{"compound": "amorphous oxide with a metal composition of In:Ga:Zn = 2:1:2", "system": "O atom (bonded to 2 In, 1 Ga and 1 Zn at 2.00 to 2.43 Å), non-defective cell, melt-quench realization 6", "method": "r²SCAN with semicore states", "remark": "such values missed their lab check; a learned potential made the glass", "quadrupole coupling C_Q of ¹⁷O [MHz]": -3.58}
{"compound": "clean C54-TiSi2(001)", "system": "Ta atom (bonded to 4 N, and to 2 Si of the surface) of intact adsorbed Ta(NtBu)(NEt2)3, surface concentration Γ = 0.64 nm⁻²", "method": "PBEsol ΔSCF on r²SCAN+rVV10 geometries", "remark": "not checked against measurements; the thin slab distorts; the surface is metastable, as it has a lower form; partly dissociated, with a bond stretched by over 18%; at best metastable, as a reacted form is lower; a bond of the surface opens; less sure for a transition metal in a compound", "core-level Ta 4f7/2 binding-energy shift (relative to Ta bonded to 4 N in gaseous Ta(NtBu)(NEt2)3, after adding the adsorbate-free surface's work function) [eV]": -0.98}
{"compound": "the gas-phase protolysis Sn(CH3)3I + HI → Sn(CH3)2I2 + CH4", "method": "ωB97M-V//ωB97X-D3(BJ)", "reaction enthalpy at 298 K [kJ/mol]": -126.5, "Gibbs energy of reaction at 100 °C and 1 bar [kJ/mol]": -122.4, "Gibbs energy of reaction at 200 °C and 1 bar [kJ/mol]": -121.0, "Gibbs energy of reaction at 300 °C and 1 bar [kJ/mol]": -119.3, "Gibbs energy of reaction at 400 °C and 1 bar [kJ/mol]": -117.4}
{"compound": "amorphous oxide with a metal composition of In:Ga:Zn = 1:3:6", "system": "Zn atom (bonded to 4 O; 3.82 Å from the defect) at interstitial H (charge +1; as a hydroxyl; nearest metals Ga at 2.2 Å, Zn at 2.3 Å, Zn at 2.3 Å, Zn at 2.7 Å and Zn at 2.8 Å)", "method": "LAK on r²SCAN geometries", "remark": "such values missed their lab check; a learned potential made the glass; includes a lasting rearrangement of the glass", "quadrupole coupling C_Q of ⁶⁷Zn [MHz]": -21.3}
{"compound": "amorphous In-Ga-Zn oxide (In:Ga:Zn = 1:4:1)", "system": "O atom (neighbours Ga at 1.91 Å (which has 3 O), In at 2.10 Å (5 O), In at 2.14 Å (6 O); 2.6 Å from the defect) at an O vacancy with one H 2.2 Å away (charge 0; as H on metal; the missing O was bonded to 3 Ga; the metals nearest to the vacant site are Ga at 1.6 Å, Ga at 1.7 Å, Ga at 2.4 Å, Ga at 3.7 Å and Ga at 3.7 Å)", "method": "HSE06 on r²SCAN geometries", "remark": "not checked against measurements; a learned potential made the glass; this form is never the stable one in HSE06", "isotropic ¹⁷O hyperfine coupling [MHz]": 4.7, "principal ¹⁷O hyperfine value (smallest in size) [MHz]": -4.5, "principal ¹⁷O hyperfine value (middle in size) [MHz]": 8.2, "principal ¹⁷O hyperfine value (largest in size) [MHz]": 10.4}
{"compound": "amorphous W45Si30C25", "system": "melt-quenched, atoms at rest", "method": "PBEsol + Kubo-Greenwood", "remark": "the same calculation in r2SCAN missed its lab check on glasses; some light atoms bonded to each other; not fully relaxed; a learned potential made the glass", "residual resistivity [μΩ cm]": 220}
{"compound": "Si2H6 adsorbed on silicon (100)-(2×1) with one NH2 and one H on every dimer, the NH2 groups lined up on the same side of the row", "system": "molecularly adsorbed at 0.85 per nm²", "method": "HSE06-D3//r²SCAN+rVV10", "remark": "not checked against measurements; at best metastable, as a reacted form is lower in r2SCAN+rVV10", "adsorption energy (negative if bound) [eV]": -0.42}
{"compound": "isolated slab with 6 metal-atom layers built from bulk ferroelectric Pca21 Hf0.5Zr0.5O2 in the (100) orientation", "system": "P along the c axis, layer-ordered Hf/Zr with one cation species per plane, (1×2) in-plane cell, bare surfaces, 2 Dy on Hf sites and 1 O vacancy per 51 Å², dopants at the film centre", "method": "LDA on r²SCAN+rVV10 geometries", "remark": "not checked against measurements; the doped film is only metastable; includes a rearrangement of a face", "solution energy (taking up bixbyite Dy2O3 and giving off monoclinic HfO2) [eV per Dy]": 0.427}
{"compound": "dissociation of adsorbed HF into adsorbed F and H on the Al-terminated (110) surface of D0₂₃-type ZrAl3", "method": "RPBE//rev-vdW-DF2", "activation barrier from the adsorbed reactant [eV]": 0.18, "energy of the transition state relative to the gas-phase reactant [eV]": 0.10}
{"compound": "4H-SiC (P63mc) doped with thallium to 1.3×10²¹ cm⁻³ (2.78% of the carbon sites)", "system": "periodically repeated neutral dopants, h site coordinated by 4 Si, r2SCAN lattice constants of the pristine host, site symmetry 3m, no SOC", "method": "r²SCAN", "remark": "not checked against measurements; another form is close in energy, and other methods may prefer it", "calculated mean energy of the lowest majority-spin impurity band in the gap (above the valence band edge) [eV]": 1.17, "calculated bottom of the lowest majority-spin impurity band in the gap (above the valence band edge) [eV]": 1.00, "calculated top of the lowest majority-spin impurity band in the gap (above the valence band edge) [eV]": 1.25, "filling of the lowest majority-spin impurity band in the gap [%]": 100, "share on Tl of the lowest majority-spin impurity band in the gap [%]": 32, "share on Tl's neighbors of the lowest majority-spin impurity band in the gap [%]": 27}
{"compound": "GaN", "space_group": "P63mc", "system": "(10-10) cleavage with Cu occupying interstitial sites on the fracture plane, WZ structure, 1 Cu per 4 primitive 2D cells (1.51 per nm²), cell charge q = 0, cut where the layer spacing is 1.84 Å, Ga and N outermost on each face, Cu on the cleaved face after relaxation", "method": "r²SCAN", "remark": "may be a surface state", "depth of the highest filled level below the vacuum level (of the face with Cu) [eV]": 4.77}
{"compound": "indium zinc oxide (amorphous, 5 In per 1 Zn)", "system": "O atom (bonded to 2 In and 2 Zn at 1.98 to 2.40 Å), non-defective cell, melt-quench realization 7", "method": "LAK on r²SCAN geometries", "remark": "such values missed their lab check; a learned potential made the glass; the sign means little, as η is near 1", "quadrupole coupling C_Q of ¹⁷O [MHz]": 2.12}
{"compound": "monoclinic ZrO2", "space_group": "P21/c", "system": "complex of La replacing Zr and Y replacing Zr, charge -1, spin 1/2, about C1 symmetry, nucleus: O with 3 Zr at 2.14 to 2.25 Å and 1 La at 2.42 Å, 4.44 Å from the atom with the most spin", "method": "r²SCAN on HSE06 geometries", "remark": "this charge is never the stable one; in a test radical the isotropic part was over 25% off the all-electron value", "isotropic ¹⁷O hyperfine coupling a [MHz]": -4.29, "axial ¹⁷O hyperfine coupling b (A∥ = a + 2b) [MHz]": -3.04}
{"compound": "a bilayer of GaSe-type Ga2SeTe (Te-Ga-Ga-Se from the bottom) on SnSe2 in AbC BaaB stacking", "system": "sites lettered from the bottom, anions in capitals, strained to a common lattice", "method": "LDA", "remark": "not checked against measurements; rough, as the gap is nearly or fully closed", "valence band maximum relative to the vacuum above [eV]": -5.318, "conduction band minimum relative to the vacuum above [eV]": -5.468}
{"compound": "Pd on Ta's site in amorphous Cu50Ta50", "system": "mean over sites", "method": "RPBE on r²SCAN geometries", "remark": "not checked against measurements; a learned potential made the glass; only 2 sites gave a value", "substitution energy (against bulk Pd and bulk Ta) [eV]": -0.40}
{"compound": "bare TiN (100) substrate", "system": "C atom (in C2H6N; bonded to 3 H and N; one of 2 alike) of the adsorbed product of the step ZrCp(NMe2)3 → Zr(C5H5)(NMe2)2* + NMe2*, surface concentration Γ = 0.86 nm⁻²", "method": "PBEsol ΔSCF on r²SCAN+rVV10 geometries", "remark": "its lab check passed, but had no case like this; the program warned about the relaxation's electronic state; the product may have lower forms; the hole is probably overscreened in this small cell", "core-level C 1s binding energy (from the Fermi level, calibrated to one measured line) [eV]": 286.03}
{"compound": "β-Ga2O3", "space_group": "C2/m", "system": "complex of C replacing O and a vacant O site, on O bonded to 4 Ga at 2.01 Å on average and O bonded to 3 Ga at 1.87 Å on average, magnetization 1 μB per cell at charge -1 and 0 μB per cell at charge -2, not the lowest-energy form at charge -1", "method": "r²SCAN", "remark": "one charge is never the lowest (negative U)", "mass-weighted displacement ΔQ between the charge states (-1/-2) [amu^½ Å]": 2.34, "largest displacement of an atom between the charge states (-1/-2) [Å]": 0.13}
{"compound": "indium gallium oxide (amorphous, 2 In per 1 Ga)", "system": "O atom (bonded to 1 In and 2 Ga; 3.43 Å from the defect) at an O vacancy holding one H (charge +1; as H on metal; the missing O was bonded to 1 In and 2 Ga; nearest metals In at 1.6 Å, Ga at 1.9 Å, Ga at 3.2 Å, In at 3.2 Å and Ga at 3.3 Å)", "method": "r²SCAN", "remark": "such values missed their lab check; a learned potential made the glass; includes a lasting rearrangement of the glass", "quadrupole coupling C_Q of ¹⁷O [MHz]": 4.99, "field-gradient asymmetry η": 0.74}
{"compound": "tetragonal HfO2:S (P42/nmc), 3.12% anion-site substitution", "system": "variable-cell relaxation to zero stress, Hf32O62S2 supercell", "method": "r²SCAN+rVV10", "remark": "the tetragonal cell is distorted, and is tetragonal only on average", "mean Bader charge of Hf [e]": 2.72, "mean Bader charge of O [e]": -1.36, "mean Bader charge of S [e]": -1.19}
{"compound": "pristine Ta(110)", "system": "B atom (in BCl2; bonded to 2 Cl, and to 3 Ta of the surface) of the adsorbed product of the step BCl3 → BCl2* + Cl*, surface concentration Γ = 0.81 nm⁻²", "method": "r²SCAN+rVV10", "remark": "the product may have lower forms", "shortest bond length B-Cl [Å]": 1.78, "longest bond length B-Cl [Å]": 2.01, "shortest bond length B-Ta (to the surface) [Å]": 2.22, "longest bond length B-Ta (to the surface) [Å]": 2.55, "height above the adsorbate-free surface's top heavy atom [Å]": 1.8}
{"compound": "InGaZnO4 with an amorphous structure", "system": "O atom (bonded to 1 In and 1 Ga; to 2 In and 1 Ga without the defect; 1.67 Å from the defect) at interstitial H (charge +1; as a hydroxyl; nearest metals Ga at 2.5 Å, Ga at 2.5 Å, In at 2.8 Å, In at 2.8 Å and Ga at 3.2 Å)", "method": "HSE06 on r²SCAN geometries", "remark": "such values missed their lab check; a learned potential made the glass; includes a lasting rearrangement of the glass; the sign means little, as η is near 1", "quadrupole coupling C_Q of ¹⁷O [MHz]": 5.54}
{"compound": "(110) surface of AlAs, otherwise clean", "system": "reaction CH3* → CH2* + H* (decomposition of an adsorbed fragment; the group's H moves to a surface Al atom that is two bonds from its site, and its C atom bonds to a surface As atom that is bonded to its site) at two bonded surface atoms (Al-CH3 and As-H), 1.36 nm² supercell", "method": "RPBE//r²SCAN+rVV10", "remark": "r2SCAN+rVV10 missed its lab check on barriers", "activation barrier [eV]": 3.00, "reverse barrier [eV]": 1.66}
{"compound": "the reaction AlH(CH3)2* → Al(CH3)2* + H* on Al-terminated θ-CuAl2(001) precovered with 2.2 hfac per nm²", "system": "1.83 nm² cell, hfac: hexafluoroacetylacetonate", "method": "RPBE//rev-vdW-DF2", "remark": "the layer rearranges into a lower form than its reference; the layer has a lower arrangement that the search missed; counts from the reactant's rearranged layer; the search may have missed a lower arrangement of the layer", "activation barrier from the adsorbed reactant [eV]": 0.61, "reverse activation barrier from the separately adsorbed products [eV]": 0.24}
{"compound": "exchange reaction Co(CH2CHCH2)(CO)3(g) + SiCl4(g) → CoCl(CO)3(g) + SiCl3CH2CHCH2(g)", "method": "PBE0-D3(BJ)//ωB97X-D3(BJ)", "remark": "not checked against measurements", "transition-state enthalpy at 298 K (relative to the separated reactants, triplet path, step 2 of 2) [kJ/mol]": 75.7}